At the r²SCAN on HSE06 geometries level, a nearest-neighbor La_Hf–F_O pair in orthorhombic hafnium oxide (space group Pca2₁, No. 29) (charge -1, spin 1/2, on the O site with 3 Hf at a mean 2.10 Å, about C1 symmetry, nucleus: F with 2 Hf at 2.15 to 2.17 Å and 1 La at 2.47 Å, part of the defect, 2.15 Å from the atom with the most spin) (remark: this charge is never the stable one; the electron may be partly the host's own; in a test radical the isotropic part was over 25% off the all-electron value) shows an isotropic ¹⁹F hyperfine coupling constant of 1.95 MHz and a ¹⁹F dipolar hyperfine coupling T (A∥ = A_iso + 2T) of 3.44 MHz. According to DD-PBE0 on HSE06 geometries, a nearest-neighbor Fᵢ–B_Si pair in zincblende SiGe (an ordered alloy, charge -1, spin 1/2, about C3v symmetry, nucleus: F with 1 B at 1.43 Å, part of the defect, 2.2 Å from the atom with the most spin) (remark: this charge is never the stable one; probably depends on the cell's size) has an isotropic ¹⁹F hyperfine coupling constant of 350 MHz, a ¹⁹F dipolar hyperfine coupling T (A∥ = A_iso + 2T) of 16.5 MHz and a spin density integrated over the atom's Voronoi cell of 0.031 electrons. According to HSE06, F on O's site next to F on O's site in HfZrO4 (space group Pc) (polar orthorhombic phase, Hf and Zr in alternate (001) planes, charge -1, spin 1/2, on the O site with 1 Hf and 2 Zr at a mean 2.11 Å and the O site with 1 Hf and 2 Zr at a mean 2.11 Å, about C1 symmetry, nucleus: F with 1 Hf at 2.11 Å and 2 Zr at 2.14 to 2.32 Å, part of the defect, 2.32 Å from the atom with the most spin) (remark: this charge is never the stable one; in a test radical the isotropic part was over 25% off the all-electron value) has an isotropic ¹⁹F hyperfine coupling constant of 40.4 MHz and a ¹⁹F dipolar hyperfine coupling T (A∥ = A_iso + 2T) of 22.3 MHz. According to r²SCAN on HSE06 geometries, a nearest-neighbor Hᵢ–F_O pair in theta-alumina (charge +1, spin 1/2, on the O site with 3 Al at a mean 1.83 Å, about C1 symmetry, nucleus: F with 3 Al at 1.86 to 2.13 Å, part of the defect, 2.19 Å from the atom with the most spin) (remark: this charge is never the stable one; in a test radical the isotropic part was over 25% off the all-electron value) has an isotropic ¹⁹F hyperfine coupling constant of 362 MHz and a ¹⁹F dipolar hyperfine coupling T (A∥ = A_iso + 2T) of 47.9 MHz.